Calculated properties

amorphous phase of Ru₃₆Al₅₄C₁₀, generated by melt quenching by PBEsol (remark: some light atoms bonded to each other; not fully relaxed; a learned potential made the glass) -> shortest C–C distance 1.39 angstrom, shortest C–Ru nearest-neighbor distance 1.88 angstrom, shortest C–Al nearest-neighbor distance 1.93 angstrom, shortest Ru–Ru distance 2.63 angstrom, shortest Ru–Al nearest-neighbor distance 2.35 angstrom, shortest Al–Al distance 2.43 angstrom